DFT results

Calculations on Fm-3m Au(111)/P21/c Ba2Bi2O5(100) with r2SCAN+rVV10 yield a shortest distance across the interface of 2.18 Å and an interface dipole potential of 1.47 eV. With r2SCAN+rVV10 with HSE06 band edges, we obtain for Fm-3m Pt(100) on a Cmc21 Bi2GeO5(100) substrate, fit 2 (remark: this method failed a lab check: a barrier's change between two metals on one substrate) a Schottky barrier Φ_n of 0.696 eV and a Schottky barrier Φ_p of 2.84 eV. Calculations on Fm-3m Al(100) on P6/mmm TiB2(10-12), fit 3 with r2SCAN+rVV10 yield an ideal work of separation (W_sep) of 3.02 J m⁻², a shortest distance across the interface of 2.21 Å and a ΔΦ (film relative to the substrate) of 0.968 eV. Calculations on Fm-3m Cs2TeBr6(100)/P4mm BaTiO3(100) with r2SCAN+rVV10 yield an ideal work of separation (W_sep) of 0.215 J m⁻², a shortest distance across the interface of 2.77 Å and an interface dipole potential of 0.894 eV. Calculations on Fm-3m PbSe(100)/P63/mmc YCuO2(11-22) with r2SCAN+rVV10 yield an ideal work of separation (W_sep) of 1.24 J m⁻², a shortest distance across the interface of 2.22 Å and an interface dipole potential of -0.0993 eV. Calculations on R-3m KNdS2(10-14) on P63mc BeO(10-10) with r2SCAN+rVV10 with HSE06 band edges (remark: 4f levels left out) yield a hole barrier from the film into the substrate of 2.33 eV and an electron barrier from the substrate into the film of -4.19 eV. With r2SCAN+rVV10 with HSE06 band edges, we obtain for R-3m NaInSe2(11-20) on Fm-3m ThO2(111), fit 3 a hole barrier from the film into the substrate of 1.86 eV and an electron barrier from the substrate into the film of -2.39 eV. Calculations on R-3m RbErO2(0001) deposited on I-42d CuInSe2(103), fit 2 with r2SCAN+rVV10 with HSE06 band edges (remark: 4f levels left out) yield a hole barrier from the film into the substrate of -0.122 eV and an electron barrier from the substrate into the film of 4.23 eV. With r2SCAN+rVV10 with HSE06 band edges, we obtain for Pmmn Cu3Al(021) on a P63/m Ba4Ta2O9(0001) substrate (remark: this method failed a lab check: a barrier's change between two metals on one substrate) a Schottky barrier Φ_n of 4.76 eV and a Schottky barrier Φ_p of 0.838 eV. With r2SCAN+rVV10, we obtain for R-3m RbHoS2(0001)/Cmcm InPO4(010) an ideal work of separation (W_sep) of 0.527 J m⁻², a shortest distance across the interface of 2.83 Å and an interface dipole potential of -4.00 eV. Calculations on MgCl2 on ZrSe3 with HSE06 with r2SCAN's spin-orbit shift yield a calculated E_g(bottom layer) of 1.22 eV and a calculated E_g(top layer) of 7.44 eV. With r2SCAN+rVV10, we obtain for P21/m HfTe3(001)/Fm-3m Cu(110), fit 4 an ideal work of separation (W_sep) of 1.30 J m⁻², a shortest distance across the interface of 2.51 Å and a ΔΦ (film relative to the substrate) of 0.456 eV. With r2SCAN+rVV10 with HSE06 band edges, we obtain for C2/m TaAs2(100) on a P63/mmc MoS2(0001) substrate (remark: this method failed a lab check: a barrier's change between two metals on one substrate) a Schottky barrier Φ_n of 0.472 eV and a Schottky barrier Φ_p of 0.974 eV. Calculations on Fm-3m SnF3(111) deposited on R3m MoS2(0001) with r2SCAN+rVV10 with HSE06 band edges yield a hole barrier from the film into the substrate of -1.15 eV and an electron barrier from the substrate into the film of 1.41 eV. With r2SCAN+rVV10 with HSE06 band edges, we obtain for Fd-3m Ge(110) deposited on I-42d CuGaSe2(110) a hole barrier from the film into the substrate of 0.951 eV and an electron barrier from the substrate into the film of 0.258 eV. In experiments on the interface of Ge with CuGaSe2, the valence band offset is 0.62 eV (Ge's edge is the higher, amorphous Ge on fractured CuGaSe2, photoemission). Calculations on Pnma Sb2S3(101) deposited on P4mm BaTiO3(100) with r2SCAN+rVV10 with HSE06 band edges yield a hole barrier from the film into the substrate of 2.21 eV and an electron barrier from the substrate into the film of 0.711 eV.